Computed values

Calculations on Pt₄ZnO₈ [R3̄m, No. 166] (on the lattice of Ni4ZnO8) with DFT-r2SCAN yield a mean nearest-neighbour distance of 2.005 angstrom and a mean distance d_avg of the 6 nearest atoms from the Pt site of 2.039 angstrom.

Calculations on FeBi₂ [I4/mcm, No. 140] (spins up-down-up-down) with DFT-PBEsol yield a mean nearest-neighbour distance of 2.889 angstrom.

With DFT-HSE06, we obtain for SrPb₅Se₆ [C2/m, No. 12] (on the lattice of SrCa5Se6) a mean nearest-neighbour distance of 2.998 angstrom and a mean distance d_avg of the 6 nearest atoms from the Pb site of 3.000 angstrom.

With DFT-PBEsol, we obtain for Fe2Ni3Cu [P4/mmm] (+1.5% biaxial strain in the (110) plane, other dimensions held) a mean nearest-neighbour distance of 2.482 angstrom, a shortest Ni–neighbor distance in the first coordination shell of 2.474 angstrom and a longest Ni–neighbour distance in the first coordination sphere of 2.540 angstrom.

Calculations on 1T''-VTe2 [C2/m] (+1.8% shear strain between [100] and [010]) with r2SCAN+D3(BJ) yield a mean nearest-neighbour distance of 2.614 angstrom, a shortest V–neighbor distance in the first coordination shell of 2.540 angstrom and a longest V–neighbour distance in the first coordination sphere of 2.785 angstrom.

Calculations on RbIn₂TiCl₆ [R3, No. 146] (+1.5% biaxial strain in the (0001) plane, other dimensions held) with DFT-PBEsol yield a mean nearest-neighbour distance of 2.625 angstrom, a shortest In–neighbor distance in the first coordination shell of 3.046 angstrom and a longest In–neighbour distance in the first coordination sphere of 3.239 angstrom.

Calculations on InAl₅P₃Sb₃ [P3m1, No. 156] (+1.6% biaxial strain in the (0001) plane, other dimensions held) with DFT-r2SCAN yield a mean nearest-neighbour distance of 2.510 angstrom, a shortest In–neighbor distance in the first coordination shell of 2.566 angstrom and a longest In–neighbour distance in the first coordination sphere of 2.727 angstrom.

With DFT-PBEsol, we obtain for NaCdAsO₄ [I4̄, No. 82] (on the lattice of NaZnAsO4) a mean nearest-neighbour distance of 1.868 angstrom and a mean distance d_avg of the 4 nearest atoms from the Cd site of 2.150 angstrom.